Calculated properties

DFT (r2SCAN) gives monoclinic Pt2AuGa4 (C2/m) a C11 of 135 GPa, a C12 of 121 GPa, a C13 of 91.2 GPa, a C22 of 131 GPa, a C23 of 90.3 GPa and a C33 of 273 GPa.

r2SCAN+rVV10 gives triclinic C16H20FeN14S2 (P-1) a C24 of -0.3 GPa, a C25 of -2.5 GPa, a C26 of 2.6 GPa, a C34 of -8.8 GPa, a C35 of -6.1 GPa and a C36 of 4.3 GPa.

DFT (r2SCAN) predicts that hexagonal ScMo2 (P63/mmc) has a C11 of 242 GPa, a C12 of 133 GPa, a C13 of 126 GPa, a C33 of 235 GPa and a C44 of 36.6 GPa.

r2SCAN+rVV10 gives YPSe2S2 (P-1) a C11 of 74.9 GPa, a C12 of 16.7 GPa, a C13 of 17.4 GPa, a C22 of 62.8 GPa, a C23 of 10.9 GPa and a C33 of 25.1 GPa.